crystal  system  theory  remark  result
amorphous InGaZnO4  O atom (bonded to 2 In, 1 Ga and 1 Zn at 1.91 to 2.60 Å), defect-free, quenched sample 7  HSE06 on r²SCAN geometries  such values missed their lab check; a learned potential made the glass  quadrupole coupling C_Q of ¹⁷O -2.00 MHz
amorphous phase of In-Ga-Zn-O with 1:3:2 cation stoichiometry  O atom (bonded to 1 In, 2 Ga and 1 Zn; 2.70 Å from the defect) at an O vacancy holding one H (charge -1; as H on metal; the missing O was bonded to 1 In and 3 Ga; nearest metals Ga at 1.8 Å, Ga at 2.2 Å, In at 2.2 Å, Ga at 2.4 Å and Ga at 3.0 Å)  DFT-r2SCAN  such values missed their lab check; a learned potential made the glass; metals trap two of the electrons, and in HSE06 such forms are almost never as stable as charge +1; includes a lasting rearrangement of the glass  quadrupole coupling C_Q of ¹⁷O 1.92 MHz; field-gradient asymmetry η 0.69
amorphous indium gallium oxide with an atomic In:Ga ratio of 1:1  O atom (bonded to 1 In and 2 Ga at 1.87 to 2.06 Å), defect-free, melt-quenched sample 3  LAK on r²SCAN geometries  such values missed their lab check; a learned potential made the glass  quadrupole coupling C_Q of ¹⁷O 3.66 MHz
amorphous phase of In-Ga-Zn-O with 2:2:1 cation stoichiometry  O atom (bonded to 2 In and 2 Ga; 3.56 Å from the defect) at interstitial H (charge -1; as H on metal; nearest metals Zn at 1.6 Å, In at 2.3 Å, In at 2.6 Å, Ga at 3.4 Å and In at 3.6 Å)  HSE06 on r²SCAN geometries  such values missed their lab check; a learned potential made the glass; usually not the lowest form at this charge; the sign means little, as η is near 1  quadrupole coupling C_Q of ¹⁷O -2.70 MHz
amorphous In2O3  O atom (bonded to 4 In; 2.64 Å from the defect) at an O vacancy holding one H (charge +1; as H on metal; the missing O was bonded to 3 In; nearest metals In at 1.9 Å, In at 2.3 Å, In at 2.4 Å, In at 3.4 Å and In at 4.0 Å)  HSE06 on r²SCAN geometries  such values missed their lab check; a learned potential made the glass; the sign means little, as η is near 1  quadrupole coupling C_Q of ¹⁷O -3.96 MHz
amorphous phase of In-Ga-Zn-O with 1:1:2 cation stoichiometry  O atom (bonded to 2 In and 2 Zn; 2.88 Å from the defect) at interstitial H (charge +1; as a hydroxyl; nearest metals Zn at 2.4 Å, Zn at 2.6 Å, Zn at 2.9 Å, In at 2.9 Å and In at 3.4 Å)  HSE06 on r²SCAN geometries  such values missed their lab check; a learned potential made the glass; the sign means little, as η is near 1  quadrupole coupling C_Q of ¹⁷O -1.78 MHz
amorphous In-Ga-Zn oxide (In:Ga:Zn = 4:2:3)  O atom (bonded to 1 Ga and 3 Zn; 3.11 Å from the defect) at an O vacancy holding one H (charge +1; as H on metal; the missing O was bonded to 1 In, 1 Ga and 2 Zn; nearest metals Zn at 1.9 Å, Zn at 2.0 Å, Ga at 2.9 Å, Ga at 3.0 Å and In at 3.7 Å)  HSE06 on r²SCAN geometries  such values missed their lab check; a learned potential made the glass; includes a lasting rearrangement of the glass  quadrupole coupling C_Q of ¹⁷O 5.11 MHz
amorphous phase of In-Ga-Zn-O with 2:3:1 cation stoichiometry  O atom (bonded to 1 In and 2 Ga at 1.84 to 2.22 Å), defect-free, melt-quenched sample 2  DFT-r2SCAN  such values missed their lab check; a learned potential made the glass  quadrupole coupling C_Q of ¹⁷O 5.57 MHz; field-gradient asymmetry η 0.89
amorphous In-Ga-Zn oxide (In:Ga:Zn = 10:1:1)  O atom (bonded to 4 In; 3.44 Å from the defect) at an O vacancy (charge 0; the missing O was bonded to 2 In and 1 Ga; nearest metals In at 1.7 Å, In at 1.8 Å, Ga at 2.2 Å, In at 3.6 Å and Zn at 3.8 Å)  DFT-r2SCAN  such values missed their lab check; a learned potential made the glass; it may ionize in a larger cell  quadrupole coupling C_Q of ¹⁷O -2.98 MHz; field-gradient asymmetry η 0.11
amorphous In-Zn oxide (In:Zn = 1:3)  O atom (bonded to 3 In and 1 Zn; 3.77 Å from the defect) at an O vacancy holding one H (charge -1; as H on metal; the missing O was bonded to 3 In and 1 Zn; nearest metals In at 1.7 Å, Zn at 2.0 Å, Zn at 2.2 Å, Zn at 2.7 Å and Zn at 3.0 Å)  LAK on r²SCAN geometries  such values missed their lab check; a learned potential made the glass; it may ionize in a larger cell; metals trap two of the electrons, and in HSE06 such forms are almost never as stable as charge +1; the sign means little, as η is near 1  quadrupole coupling C_Q of ¹⁷O -3.68 MHz
amorphous In-Ga-Zn oxide (In:Ga:Zn = 2:1:3)  O atom (bonded to 3 In; to 3 In and 1 Zn without the defect; 3.31 Å from the defect) at an O vacancy holding one H (charge -1; as H on metal; the missing O was bonded to 1 In and 2 Zn; nearest metals Zn at 1.9 Å, Zn at 2.2 Å, In at 2.4 Å, In at 2.8 Å and Zn at 3.1 Å)  LAK on r²SCAN geometries  such values missed their lab check; a learned potential made the glass; it may ionize in a larger cell; metals trap two of the electrons, and in HSE06 such forms are almost never as stable as charge +1  quadrupole coupling C_Q of ¹⁷O 4.29 MHz
amorphous indium zinc oxide with an atomic In:Zn ratio of 1:2  O atom (bonded to 2 In and 2 Zn; 3.60 Å from the defect) at an O vacancy (charge 0; the missing O was bonded to 2 In and 2 Zn; nearest metals Zn at 1.7 Å, In at 1.8 Å, In at 2.1 Å, Zn at 2.9 Å and Zn at 3.5 Å)  LAK on r²SCAN geometries  such values missed their lab check; a learned potential made the glass; it may ionize in a larger cell  quadrupole coupling C_Q of ¹⁷O 2.23 MHz
amorphous phase of In-Ga-Zn-O with 1:2:1 cation stoichiometry  O atom (bonded to 3 In; to 4 In without the defect; 3.28 Å from the defect) at an O vacancy holding one H (charge -1; as H on metal; the missing O was bonded to 3 In and 1 Ga; nearest metals Ga at 2.3 Å, In at 2.3 Å, In at 2.4 Å, In at 2.5 Å and Zn at 3.1 Å)  LAK on r²SCAN geometries  such values missed their lab check; a learned potential made the glass; it may ionize in a larger cell; metals trap two of the electrons, and in HSE06 such forms are almost never as stable as charge +1; includes a lasting rearrangement of the glass  quadrupole coupling C_Q of ¹⁷O 2.18 MHz
amorphous phase of In-Ga-Zn-O with 3:1:2 cation stoichiometry  O atom (bonded to 3 In and 1 Zn; 2.88 Å from the defect) at an O vacancy holding two H (charge 0; as two H on metals; the missing O was bonded to 4 In; nearest metals In at 1.9 Å, In at 2.2 Å, In at 2.4 Å, In at 2.4 Å and Ga at 3.4 Å)  DFT-r2SCAN  such values missed their lab check; a learned potential made the glass  quadrupole coupling C_Q of ¹⁷O -1.70 MHz; field-gradient asymmetry η 0.17
amorphous phase of In-Ga-Zn-O with 5:1:3 cation stoichiometry  O atom (bonded to 3 In at 2.05 to 2.12 Å), defect-free, melt-quenched sample 3  DFT-r2SCAN  such values missed their lab check; a learned potential made the glass  quadrupole coupling C_Q of ¹⁷O 4.56 MHz; field-gradient asymmetry η 0.36
amorphous phase of In-Ga-Zn-O with 5:1:6 cation stoichiometry  O atom (bonded to 1 Ga and 2 Zn at 1.83 to 1.98 Å), defect-free, melt-quenched sample 1  HSE06 on r²SCAN geometries  such values missed their lab check; a learned potential made the glass  quadrupole coupling C_Q of ¹⁷O -4.28 MHz
amorphous In-Ga oxide (In:Ga = 1:2)  O atom (bonded to 2 In and 1 Ga; to 3 In and 1 Ga without the defect; 2.26 Å from the defect) at an O vacancy (charge +2; the missing O was bonded to 1 In and 2 Ga; nearest metals Ga at 2.1 Å, In at 2.1 Å, Ga at 2.2 Å, Ga at 2.6 Å and Ga at 3.4 Å)  LAK on r²SCAN geometries  such values missed their lab check; a learned potential made the glass; includes a lasting rearrangement of the glass  quadrupole coupling C_Q of ¹⁷O 3.52 MHz
amorphous In-Ga-Zn oxide (In:Ga:Zn = 2:1:2)  O atom (bonded to 2 In and 1 Ga; 3.17 Å from the defect) at an O vacancy (charge +2; the missing O was bonded to 1 In and 3 Zn; nearest metals Zn at 1.8 Å, Zn at 2.7 Å, In at 3.1 Å, Zn at 3.5 Å and Ga at 3.6 Å)  LAK on r²SCAN geometries  such values missed their lab check; a learned potential made the glass; includes a lasting rearrangement of the glass  quadrupole coupling C_Q of ¹⁷O 3.81 MHz
glassy Ga2O3  O atom (neighbours Ga at 1.85 Å (which has 4 O), Ga at 1.90 Å (5 O), Ga at 1.99 Å (4 O); H at 2.21 Å; 2.22 Å from the defect) at interstitial H (charge -1; as H on metal; nearest metals Ga at 1.6 Å, Ga at 1.7 Å, Ga at 2.5 Å, Ga at 2.6 Å and Ga at 3.2 Å)  DFT-r2SCAN  such values missed their lab check; a learned potential made the glass; usually not the lowest form at this charge  quadrupole coupling C_Q of ¹⁷O 4.70 MHz; field-gradient asymmetry η 0.49
amorphous phase of In-Ga-Zn-O with 3:1:1 cation stoichiometry  O atom (bonded to 1 In, 1 Ga and 1 Zn; 3.27 Å from the defect) at interstitial H (charge -1; as a hydroxyl; nearest metals Ga at 2.4 Å, Zn at 2.7 Å, Ga at 2.8 Å, Zn at 2.8 Å and Zn at 3.0 Å)  HSE06 on r²SCAN geometries  such values missed their lab check; a learned potential made the glass; it may ionize in a larger cell; metals trap two of the electrons, and in HSE06 such forms are almost never as stable as charge +1; includes a lasting rearrangement of the glass  quadrupole coupling C_Q of ¹⁷O 5.73 MHz
amorphous In-Ga-Zn oxide (In:Ga:Zn = 1:1:4)  O atom (bonded to 4 Zn at 1.92 to 2.01 Å), defect-free, quenched sample 2  r²SCAN with semicore states  such values missed their lab check; a learned potential made the glass  quadrupole coupling C_Q of ¹⁷O 3.01 MHz
amorphous phase of In-Ga-Zn-O with 2:1:1 cation stoichiometry  O atom (bonded to 3 In; to 4 In without the defect; 3.02 Å from the defect) at an O vacancy holding two H (charge +2; as one H on metal and a hydroxyl; the missing O was bonded to 1 In, 1 Ga and 1 Zn; nearest metals Ga at 1.8 Å, Zn at 2.1 Å, In at 2.1 Å, Ga at 3.0 Å and Zn at 3.6 Å)  DFT-r2SCAN  such values missed their lab check; a learned potential made the glass; includes a lasting rearrangement of the glass  quadrupole coupling C_Q of ¹⁷O 4.07 MHz; field-gradient asymmetry η 0.08
amorphous In-Zn oxide (In:Zn = 2:1)  O atom (bonded to 2 In and 2 Zn; 3.41 Å from the defect) at an O vacancy (charge +2; the missing O was bonded to 1 In and 3 Zn; nearest metals Zn at 2.0 Å, Zn at 2.0 Å, Zn at 2.3 Å, In at 2.7 Å and In at 3.3 Å)  HSE06 on r²SCAN geometries  such values missed their lab check; a learned potential made the glass  quadrupole coupling C_Q of ¹⁷O -0.94 MHz
amorphous Ga-Zn oxide (Ga:Zn = 1:5)  O atom (bonded to 1 Ga and 3 Zn at 1.88 to 2.11 Å), defect-free, quenched sample 1  LAK on r²SCAN geometries  such values missed their lab check; a learned potential made the glass; the sign means little, as η is near 1  quadrupole coupling C_Q of ¹⁷O -2.74 MHz
amorphous gallium zinc oxide with an atomic Ga:Zn ratio of 5:1  O atom (bonded to 2 Ga; 3.99 Å from the defect) at an O vacancy holding one H (charge -1; as H on metal; the missing O was bonded to 2 Ga and 2 Zn; nearest metals Ga at 1.4 Å, Ga at 1.7 Å, Ga at 2.1 Å, Ga at 3.0 Å and Ga at 3.6 Å)  DFT-r2SCAN  such values missed their lab check; a learned potential made the glass; metals trap two of the electrons, and in HSE06 such forms are almost never as stable as charge +1  quadrupole coupling C_Q of ¹⁷O 5.85 MHz; field-gradient asymmetry η 0.60